First-principles data

| crystal | symmetry | case | functional | result | observed |
|---|---|---|---|---|---|
| Mn6AgZnC2 | P4/mmm | - | PET-OMat-S (machine-learned potential) | C44 59.50 GPa; highest phonon frequency at q = 0 for the cell used in the calculation 658.3 cm-1 | - |
| AlInGa2Sb4 | P3m1 | (1+1) SL | PET-OMat-S (machine-learned potential) | C44 20.31 GPa | - |
| Cd2Zn2Se2TeS | P3m1 | (1+1) SL | MACE-MPA-0+D3(BJ) (machine-learned potential) | C44 14.25 GPa; Poisson's ratio from the Hill-averaged bulk and shear moduli 0.354; v_L (polycrystal) 3.714 km s⁻¹; v_t (polycrystal) 1.768 km s⁻¹; Debye characteristic temperature from elastic data 199.1 K | - |
| BaAgAs | P63/mmc | - | GGA-PBE | C44 25.08 GPa; Poisson's ratio from the Hill-averaged bulk and shear moduli 0.231; v_L (polycrystal) 3.676 km s⁻¹; v_t (polycrystal) 2.175 km s⁻¹; Debye characteristic temperature from elastic data 233.8 K | - |
| Nb4CN2 | I-4m2 | - | PET-OMat-S (machine-learned potential) | C44 97.68 GPa | - |
| TiWCo4Al2 | P4/mmm | (1+1) SL | PET-OMat-S (machine-learned potential) | C44 104.0 GPa; Poisson's ratio from the Hill-averaged bulk and shear moduli 0.299; v_L (polycrystal) 5.945 km s⁻¹; v_t (polycrystal) 3.182 km s⁻¹; Debye characteristic temperature from elastic data 453.7 K | - |
| rutile titanium dioxide | P4_2/mnm | - | DFT-LDA | C44 127.3 GPa; Poisson's ratio from the Hill-averaged bulk and shear moduli 0.307; v_L (polycrystal) 9.548 km s⁻¹; v_t (polycrystal) 5.039 km s⁻¹; Debye characteristic temperature from elastic data 777.0 K | C44 124.4 GPa (rutile, single crystal, 298 K, adiabatic), Poisson's ratio 0.28 (296 K, purity 99.6%, sample density 4.01 g/cm3), longitudinal speed of sound 9.15 km/s (rutile, polycrystal), transverse speed of sound 5.14 km/s (rutile, polycrystal), Debye temperature 781 K (rutile, from elastic constants, averaged acoustic velocities) |
| HfSSe | P3m1 | - | rev-vdW-DF2 | C44 12.52 GPa | - |
| Sn6SiGe | P-4m2 | (1+1) SL | PET-MAD-S 1.6 (machine-learned potential) | C44 28.85 GPa; Poisson's ratio from the Hill-averaged bulk and shear moduli 0.293; estimated Vickers hardness (empirical correlation) 3.296 GPa; v_L (polycrystal) 3.748 km s⁻¹; v_t (polycrystal) 2.027 km s⁻¹; Debye characteristic temperature from elastic data 212.7 K | - |
| HgZnS2 | P3m1 | - | Stillinger-Weber (force field) | C44 22.93 GPa; highest phonon frequency at q = 0 for the cell used in the calculation 449.5 cm-1 | - |
| Li2TaNbN2Cl2 | P-6m2 | (1+1) SL | PET-MAD-S 1.6 (machine-learned potential) | C44 17.71 GPa; highest phonon frequency at q = 0 for the cell used in the calculation 634.5 cm-1 | - |
| Ta2NbVC2 | P3m1 | 1 + 1 superlattice | SevenNet-0 (machine-learned potential) | C44 51.50 GPa; Poisson's ratio from the Hill-averaged bulk and shear moduli 0.348; v_L (polycrystal) 5.140 km s⁻¹; v_t (polycrystal) 2.479 km s⁻¹; Debye characteristic temperature from elastic data 348.2 K | - |
| Ti2CuRuNi2Al2 | P4mm | (1+1) SL | PET-OMat-S (machine-learned potential) | C44 71.87 GPa; Poisson's ratio from the Hill-averaged bulk and shear moduli 0.326; v_L (polycrystal) 5.979 km s⁻¹; v_t (polycrystal) 3.037 km s⁻¹; Debye characteristic temperature from elastic data 425.6 K | - |
| Pd2Cu2InSnBi2 | P3m1 | (1+1) SL | PET-MAD-S 1.6 (machine-learned potential) | C44 38.67 GPa; Poisson's ratio from the Hill-averaged bulk and shear moduli 0.370; v_L (polycrystal) 3.452 km s⁻¹; v_t (polycrystal) 1.566 km s⁻¹; Debye characteristic temperature from elastic data 191.9 K | - |
| ScGaAlN3 | I4mm | - | PET-OMat-S (machine-learned potential) | C44 180.9 GPa; highest phonon frequency at q = 0 for the cell used in the calculation 698.8 cm-1; Poisson's ratio from the Hill-averaged bulk and shear moduli 0.223; v_L (polycrystal) 8.885 km s⁻¹; v_t (polycrystal) 5.303 km s⁻¹; Debye characteristic temperature from elastic data 809.8 K | - |
| Mn3Fe3SnGe | P-6m2 | (1+1) SL | MACE-MPA-0 (machine-learned potential) | C44 43.34 GPa; highest phonon frequency at q = 0 for the cell used in the calculation 222.5 cm-1; Poisson's ratio from the Hill-averaged bulk and shear moduli 0.267; v_L (polycrystal) 4.288 km s⁻¹; v_t (polycrystal) 2.417 km s⁻¹; Debye characteristic temperature from elastic data 340.6 K | - |
| Mg2ZnCdO4 | P-4m2 | (1+1) SL | MACE-MPA-0 (machine-learned potential) | C44 51.14 GPa; Poisson's ratio from the Hill-averaged bulk and shear moduli 0.348; v_L (polycrystal) 5.787 km s⁻¹; v_t (polycrystal) 2.795 km s⁻¹; Debye characteristic temperature from elastic data 394.8 K | - |
| Na2TaNbO6 | R3 | - | SevenNet-0 (machine-learned potential) | C44 40.49 GPa; highest phonon frequency at q = 0 for the cell used in the calculation 899.4 cm-1; Poisson's ratio from the Hill-averaged bulk and shear moduli 0.299; v_L (polycrystal) 5.679 km s⁻¹; v_t (polycrystal) 3.038 km s⁻¹; Debye characteristic temperature from elastic data 436.6 K | - |
| Ga2AlInN2As2 | P3m1 | (1+1) SL | PET-OMat-S (machine-learned potential) | C44 32.04 GPa | - |
| CdMgZn2Se2S2 | P3m1 | 2 + 2 superlattice | PET-OMat-S+D3(BJ) (machine-learned potential) | C44 17.81 GPa; highest phonon frequency at q = 0 for the cell used in the calculation 379.4 cm-1 | - |
| Ti2CoCu | P4/nmm | - | PET-OMat-S (machine-learned potential) | C44 74.26 GPa; Poisson's ratio from the Hill-averaged bulk and shear moduli 0.307; v_L (polycrystal) 5.816 km s⁻¹; v_t (polycrystal) 3.067 km s⁻¹; Debye characteristic temperature from elastic data 425.1 K | - |
| IrNiCu2 | P3m1 | - | PET-OMat-S (machine-learned potential) | C44 58.40 GPa; highest phonon frequency at q = 0 for the cell used in the calculation 258.2 cm-1; Poisson's ratio from the Hill-averaged bulk and shear moduli 0.323; v_L (polycrystal) 4.845 km s⁻¹; v_t (polycrystal) 2.478 km s⁻¹; Debye characteristic temperature from elastic data 355.6 K | - |
| Zn4TeSeS2 | P-4m2 | (1+1) SL | GGA-PBE | C44 37.01 GPa; Poisson's ratio from the Hill-averaged bulk and shear moduli 0.292; v_L (polycrystal) 4.476 km s⁻¹; v_t (polycrystal) 2.428 km s⁻¹; Debye characteristic temperature from elastic data 282.8 K | - |
| CoNiCu2Al4 | P4/mmm | (1+1) SL | PET-OMat-S (machine-learned potential) | C44 106.3 GPa; Poisson's ratio from the Hill-averaged bulk and shear moduli 0.311; v_L (polycrystal) 6.086 km s⁻¹; v_t (polycrystal) 3.186 km s⁻¹; Debye characteristic temperature from elastic data 457.2 K | - |